Calculated properties

At the RPBE//rev-vdW-DF2 level, Ti(cyclo[CCHCHCHCH])(CH3)2Cp adsorbed on Si-terminated C49-TiSi2(021) (axes a < c < b) (remark: the same calculation in rev-vdW-DF2 missed its lab check) shows a formation energy (against Ti(s), CH4(g) and H2(g)) of 13.85 eV.
According to HSE06 (relaxed in HSE06), one F atom replacing one O atom in a-InGaZnO4 cooled at a rate of 270 K ps⁻¹ (Fermi level at E_c, reference states 1/2 F2 and 1/2 O2, first shell of the O site before defect formation: Ga 1.87 Å, Zn 2.03 Å, Zn 2.05 Å, In 2.26 Å) (remark: a learned potential made the glass; not checked against measurements; one site in one model; includes a lasting rearrangement of the glass) has a formation energy (charge +1) of -0.68 eV and a formation energy (charge -1) of 0.25 eV.
According to optB88-vdW//rev-vdW-DF2, Ru(EtCp) adsorbed on Ru/Si-terminated CsCl-type RuSi(110) (remark: the same calculation in rev-vdW-DF2 missed its lab check) has a formation energy (against Ru(s), CH4(g) and H2(g)) of 6.21 eV.
According to r2SCAN+rVV10//rev-vdW-DF2, SiCl on Si/Mo(110) at an Si precoverage of 14.3 atoms/nm² (cell cross-section 1.12 nm^2) (remark: the same calculation in rev-vdW-DF2 missed its lab check on clean surfaces) has a formation energy (against SiH4(g), HCl(g) and H2(g)) of -1.29 eV.
According to DD-PBE0, O interstitial in an amorphous In-Zn mixed oxide (In:Zn = 1:2 by moles of metal) (at a site where it rests at charge 0 as a peroxide ion, with O bonded to Zn at 2.00 Å, Zn at 2.07 Å, In at 2.24 Å, and O bonded to In at 2.19 Å, In at 2.51 Å, Fermi level at the conduction band minimum, against ½O2) (remark: a learned potential made the glass; not checked against measurements, and a related check on crystals missed; one site in one model) has a formation energy (charge 0) of 0.60 eV and a formation energy (charge -2) of -1.50 eV.
According to optB88-vdW//rev-vdW-DF2, Ta(HN(CH3)2)N adsorbed on N-terminated ε-TaN(10-11) (remark: the same calculation in rev-vdW-DF2 missed its lab check) has a formation energy (against Ta(s), CH4(g), NH3(g) and H2(g)) of -0.54 eV.
According to optB88-vdW//rev-vdW-DF2, SiHF2 on the (111) surface of iridium (remark: the same calculation in rev-vdW-DF2 missed its lab check) has a formation energy (against HF(g), SiH4(g) and H2(g)) of -3.87 eV.
According to DD-PBE0, a substitutional nitrogen impurity (N_O) in an amorphous oxide of Ga and Zn in the atomic ratio 2:1 (at an O site originally bonded to Ga at 1.94 Å, Zn at 1.97 Å, Zn at 1.98 Å, Ga at 2.13 Å, Fermi level at the conduction band minimum, against ½N2 and ½O2) (remark: a learned potential made the glass; not checked against measurements, and a related check on crystals missed; one site in one model) has a formation energy (charge +1) of 7.25 eV and a formation energy (charge -1) of 2.25 eV.
At the optB88-vdW//rev-vdW-DF2 level, SiOH adsorbed on the Si-terminated (10-11) surface of hexagonal MoSi2 (remark: the same calculation in rev-vdW-DF2 missed its lab check) shows a formation energy (against H2O(g), SiH4(g) and H2(g)) of -1.51 eV.
At the optB88-vdW//rev-vdW-DF2 level, SiClI* on Si-terminated PtSi(011) (setting with b < a < c) (remark: the same calculation in rev-vdW-DF2 missed its lab check) shows a formation energy (against HCl(g), SiH4(g), HI(g) and H2(g)) of -2.39 eV.
According to HISS, O interstitial in 5:1:6 (In:Ga:Zn) amorphous In-Ga-Zn oxide (relative to (1/2)O2 with E_F at the CB minimum, site whose relaxed q = 0 state is a peroxy group, bonds in Å: first O to Ga 1.88 and Zn 1.98, second O to Zn 1.98 and 2.01) (remark: a learned potential made the glass; not checked against measurements, and a related check on crystals missed; a single hole may be bound too weakly; one site in one model; includes a lasting rearrangement of the glass) has a formation energy (charge -1) of 0.03 eV.
At the HSE06 (relaxed in HSE06) level, an interstitial O2 molecule in amorphous In-Ga oxide (In:Ga = 1:1) (at a site beside a void where it rests at charge 0 as a triplet O2 molecule, with O bonded to In at 2.43 Å, and O bonded to In at 2.42 Å, Fermi level at the conduction band minimum, against O2 gas) (remark: a learned potential made the glass; not checked against measurements, and a related check on crystals missed; without dispersion; one site in one model) shows a formation energy (charge 0) of 1.86 eV, a formation energy (charge -1) of 0.93 eV and a formation energy (charge -2) of 0.74 eV.